Computed values

| compound | symmetry | system | theory | result | observed |
|---|---|---|---|---|---|
| α-quartz silicon(IV) oxide | - | (0001)-oriented surface, 9.1 Å slab | DFT-r2SCAN | CBM depth below vacuum 4.3 eV | SiO2 (phase not stated): electron affinity = 0.9 eV |
| GaO3Y | R-3c, #167 | - | BLYP | ΔHf -2.8 eV per atom | - |
| AlAs2In2P | Cm, #8 | (010)-oriented surface, 8.4 Å slab | PBE+D3(BJ) | IP 5.2 eV | - |
| SnSi3 | P-6m2 | - | DFT-PBE | a-axis lattice constant 4.054 Å; c 13.44 Å | - |